| crystal | space group | functional | occupation n_4d per Pd atom | DOS-weighted average of E − EF over occupied Pd 4d states [eV] |
|---|---|---|---|---|
| ZrTiCoPd | P4mm | DFT (r2SCAN) | 9.2 | -3.81 |